fluorinated ($\bar{1}$11)-oriented slab of monoclinic ZrO$_2$ with 18.0 × 10¹⁴ fluorine atoms per cm², reaction Zr(CH3)3* + F* → Zr vacancy + ZrF(CH3)3(g) at a top Zr atom (originally bonded to 6 F; already out on the surface, 6.4 Å from its lattice site), reconstructed surface, 1.33 nm² cell | ωB97M-V//r²SCAN+rVV10 (remark: not checked against measurements; the last uptake includes an O atom's return to its site; the surface has many rebuilt forms, and lower ones may exist; the surface is metastable, as it has a lower form) | energy cost of releasing the etch product from the surface into the gas phase: 2.36 eV